Relaxed structures from a DFT study of these cases:
- a Ga vacancy with added 3 H near the interface of Si3N4 on the polar faces of Al0.25Ga0.75N
- a Ga vacancy near the interface of Si3N4 on the polar faces of Al0.25Ga0.75N

They can include metastable forms and reference structures, such as a clean host or a free molecule. Learned potentials proposed many of the starting structures, and made any amorphous part.

A periodic cell (Al20Ga54H24N146Si50, charge +1, net moment 1 μB), relaxed in r2SCAN:
294
Lattice="11.4786 0 0 -0.4415 11.4701 0 -0.3003 -0.2072 23.7841" pbc="T T T"
H 7.264 10.319 0.011
N 10.198 1.199 0.466
N 0.042 6.628 0.536
N 9.174 4.404 0.675
N 6.99 1.978 0.77
N 3.833 2.715 0.832
N 0.751 3.519 0.833
N 6.089 5.023 0.765
N 2.128 8.896 0.827
N 10.564 9.678 0.808
N 4.304 11.082 0.772
N 1.638 0.416 0.939
N 8.302 7.366 0.912
N 5.242 8.039 0.896
N 3.099 5.799 0.953
N 7.467 10.422 0.995
Ga 8.739 2.493 1.242
Al 0.401 1.677 1.349
Ga 10.137 7.856 1.324
Al 9.249 10.964 1.303
Ga 6.54 0.277 1.424
Ga 3.364 0.892 1.435
Ga 5.692 3.183 1.398
Ga 10.949 4.866 1.396
Ga 7.836 5.566 1.441
Al 4.772 6.269 1.447
Ga 1.786 7.053 1.367
Al 0.839 10.184 1.402
Ga 2.574 4.083 1.459
Ga 6.985 8.632 1.53
Ga 3.905 9.33 1.486
N 8.792 2.504 3.247
N 9.229 10.93 3.218
N 0.358 1.749 3.261
N 10.964 4.834 3.304
N 10.102 7.833 3.282
N 0.864 10.071 3.312
N 6.531 0.2 3.367
N 3.496 0.95 3.377
N 5.664 3.311 3.353
N 2.577 4.052 3.401
N 7.823 5.533 3.36
N 4.822 6.322 3.365
N 1.741 7.104 3.356
N 6.945 8.608 3.436
N 3.901 9.316 3.409
Ga 1.687 0.445 3.905
Ga 10.099 1.229 3.942
Ga 7.002 2.004 3.935
Ga 9.201 4.274 3.948
Al 3.044 5.822 3.926
Ga 10.545 9.646 3.917
Ga 3.907 2.747 3.986
Ga 0.803 3.508 3.963
Al 6.086 5.046 3.969
Ga -0.029 6.596 3.971
Ga 8.322 7.332 3.954
Al 5.218 8.074 4.007
Al 2.144 8.85 3.978
Ga 7.462 10.427 3.968
Ga 4.35 11.138 4.03
N 2.999 5.836 5.85
N 1.702 0.461 5.875
N 10.104 1.21 5.888
N 6.993 1.946 5.905
N 3.898 2.745 5.928
N 0.778 3.532 5.919
N 9.254 4.286 5.899
N 6.101 5.032 5.854
N -0.022 6.538 5.92
N 8.319 7.34 5.884
N 5.191 8.12 5.888
N 2.174 8.839 5.879
N 10.544 9.633 5.87
N 7.43 10.442 5.912
N 4.374 11.121 5.984
Ga 10.103 7.843 6.448
Al 6.561 0.196 6.536
Ga 8.773 2.476 6.519
Ga 5.675 3.246 6.531
Ga 2.57 4.042 6.519
Al 10.984 4.788 6.512
Ga 7.871 5.54 6.484
Ga 4.776 6.313 6.513
Al 1.721 7.089 6.48
Ga 6.98 8.64 6.496
Al 3.897 9.358 6.517
Ga 0.843 10.14 6.484
Ga 3.46 0.957 6.555
Ga 0.382 1.723 6.557
Ga 9.222 10.897 6.597
N 6.54 0.198 8.443
N 10.991 4.789 8.415
N 7.812 5.525 8.424
N 1.722 7.097 8.38
N 10.045 7.771 8.381
N 6.938 8.62 8.445
N 3.914 9.325 8.414
N 3.435 1.004 8.525
N 0.42 1.696 8.535
N 8.77 2.49 8.463
N 5.633 3.273 8.494
N 2.609 4.004 8.488
N 4.822 6.311 8.48
N 0.943 10.227 8.463
N 9.234 10.881 8.5
H 10.127 8.747 8.679
H -0.034 10.054 8.712
Ga 9.197 4.293 9.019
Al 6.099 5.019 9.042
Ga -0.031 6.588 9.021
Ga 8.257 7.323 9.001
Al 5.221 8.092 9.022
Ga 10.086 1.155 9.106
Ga 6.993 1.981 9.078
Al 3.905 2.755 9.092
Ga 0.832 3.509 9.12
Ga 3.019 5.809 9.083
Ga 2.161 8.845 9.118
Ga 7.497 10.405 9.078
Ga 4.323 11.131 9.057
Al 1.738 0.49 9.17
H 10.581 10.053 10.464
N 9.193 4.322 10.949
N 6.128 5.008 10.945
N -0.023 6.665 10.944
N 8.347 7.393 10.911
N 5.209 8.086 10.916
N 3.904 2.77 11.005
N 2.96 5.844 11.049
N 4.261 11.049 11.007
N 1.691 0.458 11.102
N 10.066 1.297 11.07
N 7.039 1.982 11.063
N 0.815 3.504 11.135
N 2.173 8.816 11.091
N 7.436 10.416 11.063
Ga 10.96 4.878 11.516
Ga 4.785 6.277 11.547
N 10.562 9.81 11.462
Ga 6.465 0.165 11.577
Al 8.787 2.586 11.569
Ga 5.679 3.232 11.61
Ga 7.865 5.628 11.574
Ga 10.089 7.909 11.6
Ga 6.984 8.607 11.556
Al 3.932 9.269 11.601
Ga 3.486 0.971 11.704
Al 0.344 1.712 11.655
Ga 2.603 4.051 11.748
Al 1.663 7.081 11.676
Ga 9.076 11.083 11.849
Ga 0.997 10.145 11.942
H 0.244 1.535 13.24
H 3.738 1.137 13.288
N 6.105 0.014 13.418
N 8.928 2.95 13.386
N 10.78 5.208 13.447
N 6.972 8.282 13.447
N 8.056 5.774 13.497
N 4.989 6.114 13.46
N 9.983 7.81 13.495
N 1.396 7.142 13.557
N 4.054 8.692 13.559
N 5.582 3.146 13.742
N 2.979 4.259 13.685
N 9.023 0.007 13.834
N 1.588 9.829 13.844
H 6.563 3.385 13.934
H -0.034 4.536 13.859
Si 9.135 4.57 13.931
Si 8.386 7.417 14.009
Si 5.484 7.632 14.046
H 4.255 9.628 13.951
Si -0.226 6.841 14.12
Si 4.605 4.657 14.235
H 0.445 2.673 14.292
Si 2.389 8.337 14.331
Si 5.619 1.344 14.435
H 9.326 10.983 14.385
Si 6.955 11.189 14.495
Si 8.833 1.736 14.576
N 0.539 3.414 15.003
Si 0.894 10.608 15.126
N 7.256 1.391 15.156
Si 2.136 3.945 15.159
N 1.524 0.815 15.372
N 10.668 10.659 15.538
N 9.19 4.332 15.602
N 3.329 2.788 15.727
N 8.458 7.864 15.715
N 4.653 0.498 15.759
N 10.094 1.851 15.773
N 5.683 7.661 15.757
N 6.577 10.182 15.791
N -0.389 6.802 15.871
Si 10.602 3.475 16.034
N 4.727 4.848 15.959
N 2.805 8.047 16.018
Si -0.107 0.819 16.141
Si 3.023 1.186 16.123
H 9.023 5.126 16.206
N 1.949 5.288 16.258
Si 7.031 8.594 16.301
Si 9.798 7.595 16.755
Si 4.371 7.946 16.756
N 1.279 10.031 16.76
Si 5.266 10.882 16.782
H 6.431 2.077 16.928
Si 4.56 3.369 16.857
Si 0.485 5.773 17.017
Si 3.447 5.419 17.064
Si -0.373 10.209 17.162
N 4.235 9.596 17.378
N 11.074 4.223 17.47
Si 2.502 9.174 17.464
N 5.699 2.372 17.581
H 6.813 6.05 17.691
N 2.595 1.372 17.773
N 10.292 8.926 17.797
N -0.14 0.33 17.865
N 9.398 6.442 17.946
N 6.849 0.132 18.031
N 3.488 4.012 18.044
N 4.063 6.717 17.96
N 7.077 8.775 18.011
H 1.968 0.662 18.129
N 0.602 6.761 18.448
H 8.737 2.15 18.521
Si 7.926 5.998 18.651
Si 7.368 10.369 18.738
Si 2.669 2.738 18.799
Si 10.06 3.895 18.913
Si 5.913 1.282 19.021
N 9.644 2.215 18.976
N 8.355 4.434 19.197
Si 10.564 6.521 19.235
N 2.109 8.854 19.193
Si 10.358 0.694 19.283
N 8.976 10.682 19.358
Si 10.105 9.304 19.504
Si 6.502 8.133 19.58
Si 4.278 6.291 19.688
N 4.978 -0.058 19.808
N 1.298 3.034 19.821
Si 1.604 7.276 19.802
N 10.932 4.985 19.934
N 3.822 2.306 19.965
N 5.421 4.908 20.01
N 2.565 5.865 20.124
N 7.496 6.866 20.104
N 4.893 7.933 20.132
N 6.402 2.485 20.231
N 9.897 7.779 20.178
N 6.639 9.763 20.175
N 2.14 0.33 20.348
Si 7.113 4.051 20.298
Si 1.716 10.074 20.434
Si 1.125 4.66 20.473
N -0.028 9.896 20.453
Si 3.772 0.746 20.648
Si 4.896 3.377 20.615
Si 4.781 9.745 20.662
Si 1.124 1.599 20.908
N 10.986 0.94 20.996
H -0.389 10.709 20.97
Si 8.692 7.379 21.33
N 0.705 7.372 21.416
H 0.167 8.239 21.378
N 3.134 9.89 21.527
Si 7.26 10.103 21.775
N 8.364 0.292 22.009
N 7.346 4.327 22.034
N 0.778 4.833 22.185
N 9.546 6.032 22.214
N 8.204 8.754 22.176
N 4.07 0.949 22.325
N 4.502 3.654 22.266
N 5.528 10.156 22.261
H 7.562 0.834 22.356
Si 9.804 1.26 22.378
N 1.667 2.299 22.391
N 10.109 3.041 22.372
H 5.469 6.141 22.392
Si -0.164 6.245 22.504
Si 8.957 4.406 22.689
Si 5.764 4.752 22.8
Si 4.048 10.836 22.811
Si 3.421 2.416 22.898
Si 0.368 3.352 22.896
H 1.904 8.67 23.59
H 10.209 9.446 23.567
H 7.942 7.312 23.685
H 4.971 7.889 23.659

A periodic cell (Al20Ga54H24N146Si50), relaxed in r2SCAN:
294
Lattice="11.4786 0 0 -0.4415 11.4701 0 -0.3003 -0.2072 23.7841" pbc="T T T"
H 7.231 10.338 0.004
N 10.192 1.205 0.462
N 0.037 6.636 0.532
N 9.169 4.412 0.67
N 6.983 1.988 0.758
N 3.827 2.723 0.828
N 0.744 3.527 0.83
N 6.084 5.035 0.757
N 2.119 8.907 0.821
N 10.556 9.687 0.797
N 4.3 11.087 0.773
N 1.631 0.424 0.927
N 3.097 5.815 0.919
N 8.295 7.377 0.902
N 5.234 8.049 0.888
N 7.457 10.432 0.984
Ga 8.731 2.505 1.231
Al 0.399 1.684 1.342
Ga 10.131 7.866 1.315
Al 9.239 10.972 1.289
Ga 6.532 0.291 1.417
Ga 3.353 0.901 1.427
Ga 5.686 3.196 1.385
Ga 2.575 4.11 1.44
Ga 10.944 4.878 1.387
Ga 7.829 5.579 1.431
Al 4.756 6.278 1.435
Ga 1.789 7.058 1.357
Al 0.832 10.195 1.393
Ga 6.976 8.642 1.521
Ga 3.895 9.336 1.481
N 8.778 2.526 3.231
N 9.216 10.945 3.201
N 0.349 1.767 3.25
N 5.658 3.332 3.339
N 10.953 4.857 3.293
N 7.814 5.554 3.349
N 10.091 7.852 3.273
N 0.852 10.086 3.302
N 6.521 0.219 3.356
N 3.486 0.966 3.369
N 2.569 4.074 3.385
N 4.814 6.34 3.357
N 1.73 7.124 3.35
N 6.933 8.623 3.425
N 3.888 9.33 3.403
Ga 1.676 0.459 3.894
Ga 10.082 1.248 3.915
Ga 6.99 2.023 3.925
Ga 0.796 3.534 3.939
Ga 9.191 4.294 3.936
Al 3.034 5.844 3.915
Ga 8.312 7.352 3.948
Ga 10.533 9.664 3.907
Ga 3.897 2.77 3.963
Al 6.077 5.067 3.958
Ga -0.038 6.62 3.965
Al 5.206 8.091 4.002
Al 2.129 8.867 3.976
Ga 7.448 10.443 3.955
Ga 4.341 11.151 4.018
N 6.092 5.056 5.843
N 2.987 5.866 5.841
N 1.686 0.484 5.864
N 10.079 1.239 5.85
N 6.977 1.967 5.892
N 3.89 2.776 5.901
N 0.766 3.574 5.888
N 9.24 4.312 5.883
N -0.036 6.573 5.914
N 8.307 7.366 5.878
N 5.175 8.144 5.883
N 2.154 8.868 5.878
N 10.524 9.661 5.856
N 7.409 10.461 5.892
N 4.364 11.135 5.967
Al 6.547 0.216 6.528
Ga 3.462 0.986 6.512
Ga 0.353 1.768 6.497
Ga 8.756 2.503 6.506
Ga 5.664 3.272 6.519
Ga 2.559 4.068 6.498
Al 10.968 4.822 6.497
Ga 7.859 5.566 6.478
Ga 4.766 6.337 6.508
Al 1.708 7.118 6.482
Ga 10.088 7.878 6.453
Ga 6.964 8.663 6.493
Al 3.878 9.379 6.52
Ga 0.814 10.162 6.491
Ga 9.196 10.93 6.572
N 6.52 0.22 8.431
N 0.382 1.764 8.448
N 8.751 2.523 8.444
N 10.972 4.828 8.396
N 7.804 5.555 8.416
N 1.711 7.133 8.383
N 10.035 7.811 8.385
N 6.922 8.643 8.44
N 3.89 9.344 8.421
N 3.451 1.045 8.466
N 5.627 3.302 8.478
N 2.602 4.03 8.462
N 4.818 6.336 8.471
N 0.928 10.271 8.468
N 9.19 10.933 8.454
H 10.133 8.777 8.712
H -0.022 10.119 8.824
Al 1.727 0.588 9.007
Ga 9.184 4.317 9.013
Al 6.094 5.043 9.039
Ga -0.045 6.621 9.02
Ga 8.247 7.352 9
Al 5.207 8.117 9.029
Ga 10.075 1.182 9.074
Ga 6.981 2.001 9.069
Al 3.901 2.784 9.077
Ga 0.818 3.555 9.09
Ga 3.016 5.832 9.068
Ga 2.13 8.887 9.148
Ga 7.485 10.431 9.072
Ga 4.308 11.153 9.05
N 1.665 0.689 10.895
N 9.18 4.328 10.944
N 6.124 5.012 10.937
N -0.026 6.68 10.941
N 8.336 7.4 10.909
N 5.204 8.105 10.924
N 10.061 1.32 11.034
N 3.894 2.762 10.985
N 2.983 5.827 11.022
N 4.25 11.054 10.999
H 0.769 11.254 11.047
N 7.027 1.991 11.05
N 0.803 3.571 11.095
N 2.17 8.783 11.138
N 7.454 10.429 11.057
Ga 10.94 4.908 11.507
N 10.63 9.805 11.509
Ga 6.472 0.175 11.584
Al 0.303 1.822 11.608
Al 8.774 2.582 11.562
Ga 5.661 3.232 11.609
Ga 7.856 5.632 11.579
Ga 4.791 6.284 11.553
Ga 10.072 7.955 11.579
Ga 6.986 8.625 11.563
Al 3.924 9.28 11.628
Ga 3.456 0.963 11.68
Al 1.689 7.01 11.659
Ga 2.604 4.052 11.768
Ga 9.189 11.029 11.755
Ga 0.811 9.58 12.291
H 3.503 1.052 13.249
H 0.315 1.543 13.178
N 6.089 0.047 13.427
N 8.944 2.933 13.38
N 10.798 5.183 13.447
N 8.064 5.754 13.499
N 5.004 6.109 13.455
N 1.379 7.184 13.532
N 9.986 7.766 13.496
N 6.987 8.273 13.452
N 4.072 8.675 13.59
N 5.566 3.138 13.727
N 2.945 4.285 13.652
N 9.014 0.014 13.83
H -0.015 4.503 13.846
H 6.542 3.398 13.921
Si 9.144 4.552 13.928
Si 8.395 7.398 14.012
H 4.263 9.608 13.994
N 1.654 9.783 13.978
Si -0.229 6.813 14.123
Si 5.506 7.608 14.053
Si 4.552 4.655 14.21
H 0.458 2.64 14.3
H 9.311 10.967 14.35
Si 2.437 8.279 14.393
Si 5.643 1.368 14.484
Si 6.955 11.193 14.49
Si 8.849 1.717 14.573
N 0.559 3.38 15.007
Si 2.176 3.898 15.119
N 7.27 1.397 15.174
Si 0.925 10.594 15.209
N 1.533 0.799 15.403
N 9.211 4.313 15.598
N 10.695 10.627 15.572
N 3.379 2.741 15.704
N 8.472 7.856 15.719
N 4.667 0.47 15.78
N 10.106 1.831 15.776
N 5.702 7.646 15.767
N 6.584 10.176 15.787
N 4.707 4.841 15.944
N -0.374 6.787 15.877
Si 10.625 3.453 16.029
N 2.823 8.001 16.064
Si -0.1 0.799 16.158
Si 3.035 1.185 16.153
H 9.042 5.104 16.205
N 1.952 5.251 16.248
Si 7.045 8.591 16.299
Si 4.543 3.351 16.843
Si 9.811 7.583 16.756
Si 4.401 7.914 16.782
N 1.304 10.022 16.832
Si 5.274 10.863 16.786
H 6.438 2.081 16.94
Si 0.503 5.744 17.016
Si 3.445 5.397 17.059
Si -0.359 10.197 17.202
N 4.256 9.567 17.397
N 11.077 4.204 17.473
Si 2.529 9.145 17.503
N 5.702 2.375 17.589
H 6.819 6.043 17.689
N 2.605 1.355 17.797
N 10.3 8.908 17.815
N -0.145 0.32 17.885
N 9.405 6.429 17.946
N 6.856 0.121 18.037
N 4.077 6.687 17.975
N 7.086 8.768 18.013
N 3.492 4.005 18.055
H 2.059 0.612 18.204
H 8.74 2.136 18.515
N 0.615 6.741 18.453
Si 7.932 5.989 18.649
Si 7.372 10.359 18.744
Si 2.672 2.735 18.798
Si 10.061 3.882 18.912
Si 5.916 1.277 19.015
N 9.637 2.203 18.988
N 8.355 4.424 19.196
Si 10.572 6.507 19.232
N 2.125 8.83 19.224
Si 10.356 0.684 19.294
N 8.978 10.667 19.373
Si 10.107 9.289 19.517
Si 6.504 8.123 19.58
Si 4.283 6.268 19.694
N 4.977 -0.066 19.812
N 1.295 3.022 19.823
Si 1.611 7.254 19.816
N 10.931 4.972 19.935
N 3.812 2.303 19.983
N 5.431 4.897 20.023
N 2.571 5.848 20.142
N 7.501 6.859 20.101
N 4.898 7.92 20.14
N 6.403 2.472 20.236
N 9.905 7.761 20.183
N 6.638 9.753 20.178
Si 7.112 4.042 20.296
N 2.142 0.313 20.368
Si 1.125 4.646 20.474
N -0.026 9.883 20.465
Si 1.721 10.057 20.454
Si 4.898 3.366 20.617
Si 3.774 0.742 20.652
Si 4.783 9.735 20.667
Si 1.126 1.591 20.91
N 10.987 0.931 21.004
H -0.383 10.704 20.972
Si 8.695 7.367 21.327
N 0.71 7.364 21.424
H 0.171 8.23 21.382
N 3.141 9.877 21.544
Si 7.264 10.095 21.775
N 8.366 0.285 22.009
N 7.345 4.324 22.032
N 0.773 4.827 22.184
N 9.546 6.025 22.214
N 8.21 8.746 22.172
H 7.561 0.827 22.348
N 4.072 0.947 22.329
N 4.504 3.652 22.267
N 5.533 10.153 22.265
Si 9.803 1.259 22.376
N 1.665 2.297 22.392
N 10.104 3.037 22.37
H 5.47 6.146 22.383
Si -0.165 6.239 22.504
Si 8.954 4.404 22.684
Si 5.761 4.757 22.791
Si 4.052 10.835 22.814
Si 3.419 2.417 22.895
Si 0.365 3.349 22.893
H 1.898 8.679 23.584
H 10.204 9.453 23.557
H 7.937 7.33 23.676
H 4.959 7.899 23.652

A periodic cell (Al20Ga54H24N146Si50), relaxed in r2SCAN:
294
Lattice="11.4786 0 0 -0.4415 11.4701 0 -0.3003 -0.2072 23.7841" pbc="T T T"
H 7.261 10.327 0.011
N 10.196 1.201 0.468
N 0.042 6.63 0.534
N 9.174 4.408 0.676
N 6.989 1.983 0.773
N 3.831 2.715 0.832
N 0.749 3.522 0.834
N 6.09 5.027 0.764
N 2.125 8.898 0.828
N 10.561 9.681 0.808
N 4.303 11.081 0.772
N 1.635 0.417 0.937
N 3.102 5.803 0.932
N 8.302 7.369 0.907
N 5.24 8.04 0.895
N 7.464 10.425 0.995
Ga 8.738 2.5 1.237
Al 0.404 1.679 1.346
Ga 10.139 7.857 1.321
Al 9.247 10.968 1.302
Ga 6.534 0.282 1.417
Ga 3.358 0.894 1.431
Ga 5.688 3.189 1.395
Ga 10.95 4.872 1.396
Ga 7.835 5.572 1.441
Al 4.762 6.268 1.443
Ga 1.793 7.047 1.364
Al 0.839 10.187 1.401
Ga 2.578 4.098 1.453
Ga 6.984 8.631 1.525
Ga 3.902 9.329 1.484
N 8.787 2.518 3.244
N 9.224 10.937 3.22
N 0.356 1.756 3.26
N 10.963 4.843 3.305
N 10.102 7.84 3.277
N 0.862 10.074 3.313
N 6.522 0.21 3.362
N 3.49 0.955 3.376
N 5.661 3.321 3.352
N 2.574 4.055 3.399
N 7.824 5.545 3.36
N 4.823 6.327 3.364
N 1.737 7.109 3.356
N 6.944 8.611 3.431
N 3.899 9.319 3.408
Ga 1.682 0.447 3.903
Ga 10.095 1.245 3.926
Ga 6.996 2.014 3.928
Al 3.041 5.827 3.92
Ga 10.544 9.643 3.915
Ga 7.446 10.43 3.948
Ga 3.902 2.754 3.983
Ga 0.802 3.518 3.962
Ga 9.201 4.289 3.95
Al 6.087 5.057 3.969
Ga -0.032 6.608 3.985
Ga 8.33 7.343 3.966
Al 5.217 8.076 4.004
Al 2.141 8.849 3.978
Ga 4.341 11.142 4.025
N 2.999 5.84 5.845
N 1.694 0.464 5.877
N 10.094 1.232 5.879
N 6.987 1.957 5.9
N 3.895 2.748 5.927
N 0.773 3.539 5.918
N 9.252 4.301 5.9
N 6.106 5.041 5.854
N -0.022 6.553 5.923
N 8.328 7.361 5.891
N 5.192 8.126 5.885
N 2.173 8.844 5.878
N 10.535 9.652 5.867
N 7.408 10.453 5.898
N 4.365 11.127 5.979
Al 6.542 0.212 6.523
Ga 8.762 2.503 6.51
Ga 5.67 3.261 6.53
Ga 2.567 4.049 6.519
Al 10.985 4.807 6.524
Ga 7.874 5.565 6.499
Ga 4.774 6.316 6.513
Al 1.719 7.091 6.486
Ga 6.98 8.638 6.498
Al 3.897 9.36 6.516
Ga 0.84 10.139 6.488
Ga 9.199 10.916 6.48
Ga 3.451 0.963 6.556
Ga 0.382 1.733 6.551
Ga 10.11 7.865 6.558
N 6.523 0.219 8.431
N 11.001 4.779 8.42
N 7.817 5.545 8.432
N 1.729 7.092 8.379
N 10.096 7.881 8.439
N 6.945 8.621 8.445
N 3.937 9.324 8.41
N 9.124 10.955 8.435
N 3.413 0.994 8.524
N 0.414 1.684 8.531
N 8.763 2.489 8.457
N 5.628 3.279 8.49
N 2.609 3.998 8.482
N 4.823 6.309 8.474
N 0.94 10.19 8.469
H 0.049 9.746 8.711
H 9.716 10.163 8.699
Ga 9.203 4.318 9.018
Al 6.108 5.031 9.046
Ga -0.073 6.644 9.009
Ga 8.364 7.373 8.997
Al 5.233 8.078 9.025
Ga 10.093 1.232 9.121
Ga 6.98 2 9.088
Al 3.897 2.753 9.098
Ga 0.837 3.516 9.129
Ga 3.014 5.807 9.086
Ga 2.193 8.825 9.119
Ga 7.379 10.397 9.092
Ga 4.304 11.132 9.062
Al 1.716 0.459 9.178
H 10.655 10.02 10.49
N 9.197 4.319 10.947
N 6.13 5.004 10.943
N -0.013 6.656 10.946
N 8.35 7.392 10.919
N 5.216 8.087 10.915
N 3.903 2.768 11
N 2.964 5.845 11.037
N 4.263 11.05 11.007
N 1.687 0.448 11.101
N 10.064 1.291 11.063
N 7.039 1.984 11.063
N 0.817 3.493 11.134
N 2.183 8.817 11.092
N 7.434 10.419 11.058
Ga 10.97 4.878 11.514
N 10.57 9.812 11.487
Ga 6.459 0.175 11.593
Al 8.784 2.592 11.574
Ga 5.671 3.236 11.627
Ga 7.865 5.63 11.573
Ga 4.784 6.273 11.555
Ga 10.1 7.9 11.589
Ga 6.99 8.594 11.562
Al 3.94 9.266 11.609
Ga 3.482 0.978 11.707
Al 0.351 1.708 11.661
Al 1.669 7.075 11.677
Ga 2.602 4.061 11.782
Ga 9.078 11.078 11.863
Ga 1.013 10.14 11.966
H 0.225 1.497 13.237
H 3.715 1.126 13.288
N 6.094 0.024 13.427
N 8.94 2.945 13.385
N 10.797 5.201 13.448
N 8.073 5.77 13.494
N 5.007 6.113 13.455
N 9.992 7.809 13.494
N 6.982 8.284 13.452
N 1.396 7.163 13.552
N 4.065 8.693 13.561
N 5.573 3.148 13.726
N 2.952 4.279 13.657
N 9.016 0.006 13.833
H 6.546 3.4 13.94
H -0.013 4.532 13.863
Si 9.15 4.569 13.928
N 1.611 9.842 13.853
Si 8.398 7.414 14.005
Si 5.494 7.619 14.045
H 4.266 9.627 13.958
Si -0.214 6.842 14.116
Si 4.554 4.661 14.212
H 0.445 2.649 14.298
Si 2.397 8.336 14.33
H 9.316 10.982 14.388
Si 5.597 1.356 14.454
Si 6.945 11.197 14.502
Si 8.829 1.741 14.583
N 0.553 3.388 15.005
Si 2.173 3.902 15.12
Si 0.903 10.608 15.133
N 7.252 1.398 15.159
N 1.524 0.811 15.386
N 10.672 10.65 15.538
N 9.203 4.321 15.598
N 3.373 2.741 15.708
N 8.465 7.86 15.714
N 4.655 0.467 15.776
N 10.093 1.841 15.776
N 5.689 7.657 15.758
N 6.583 10.181 15.795
N 4.708 4.841 15.945
N -0.383 6.794 15.87
Si 10.618 3.463 16.028
N 2.809 8.043 16.017
Si -0.103 0.813 16.144
Si 3.024 1.183 16.149
H 9.034 5.112 16.205
N 1.949 5.256 16.247
Si 7.036 8.591 16.297
Si 9.805 7.585 16.75
Si 4.54 3.351 16.842
Si 4.375 7.93 16.756
N 1.283 10.023 16.767
Si 5.264 10.867 16.787
H 6.425 2.073 16.93
Si 0.5 5.755 17.007
Si 3.442 5.399 17.055
Si -0.371 10.201 17.162
N 4.243 9.577 17.393
N 11.073 4.212 17.47
Si 2.509 9.163 17.463
N 5.697 2.372 17.585
H 6.811 6.047 17.691
N 2.593 1.356 17.795
N 10.295 8.917 17.797
N -0.149 0.319 17.867
N 9.398 6.435 17.943
N 6.852 0.125 18.035
N 4.057 6.702 17.957
N 7.082 8.769 18.01
N 3.491 4.009 18.055
H 2.034 0.62 18.199
N 0.607 6.749 18.444
H 8.742 2.141 18.509
Si 7.927 5.993 18.649
Si 7.37 10.362 18.738
Si 2.669 2.738 18.795
Si 10.06 3.887 18.909
Si 5.915 1.281 19.013
N 9.64 2.207 18.982
N 8.353 4.429 19.196
Si 10.568 6.513 19.226
N 2.108 8.847 19.197
Si 10.357 0.686 19.282
N 8.976 10.672 19.364
Si 10.108 9.296 19.501
Si 6.5 8.126 19.575
Si 4.274 6.278 19.679
N 4.976 -0.06 19.811
N 1.293 3.028 19.823
Si 1.605 7.267 19.8
N 10.928 4.979 19.933
N 3.808 2.307 19.982
N 5.425 4.905 20.019
N 2.564 5.859 20.132
N 7.498 6.863 20.102
N 4.893 7.925 20.129
N 6.399 2.479 20.234
N 9.901 7.77 20.174
N 6.637 9.755 20.175
Si 7.109 4.048 20.296
N 2.14 0.32 20.365
Si 1.717 10.064 20.439
Si 1.123 4.654 20.471
N -0.029 9.889 20.455
Si 4.893 3.373 20.614
Si 3.772 0.746 20.651
Si 4.781 9.739 20.659
Si 1.125 1.597 20.909
N 10.985 0.936 20.999
H -0.389 10.704 20.969
Si 8.695 7.374 21.324
N 0.706 7.37 21.418
H 0.164 8.234 21.377
N 3.137 9.879 21.532
Si 7.261 10.097 21.772
N 8.365 0.286 22.011
N 7.347 4.324 22.034
N 0.773 4.83 22.183
N 9.546 6.03 22.215
N 8.208 8.75 22.174
H 7.56 0.831 22.346
N 4.071 0.945 22.329
N 4.506 3.651 22.268
N 5.53 10.151 22.262
Si 9.804 1.259 22.374
N 1.666 2.298 22.394
N 10.106 3.038 22.374
H 5.473 6.144 22.392
Si -0.163 6.242 22.502
Si 8.957 4.406 22.687
Si 5.764 4.753 22.797
Si 4.048 10.831 22.81
Si 3.421 2.416 22.896
Si 0.368 3.351 22.896
H 1.901 8.67 23.59
H 10.208 9.451 23.568
H 7.945 7.315 23.68
H 4.966 7.887 23.658
